Computed values

crystal  symmetry  case  theory  result
orthorhombic Pb$_2$SeTe  Pmm2  +2.4% uniaxial deformation along [010], cell otherwise fixed  PET-MAD-S 1.6 (machine-learned potential)  strain energy 5.047 meV atom⁻¹; uniaxial stress (+ tensile, − compressive) 1.973 GPa
monoclinic GaAl$_2$N$_2$P  Cm  (100) in-plane biaxial strain of +2.4%, no out-of-plane cell relaxation  DFT-PBEsol  strain energy 15.12 meV atom⁻¹; avg. in-plane stress (+ = tension) 7.264 GPa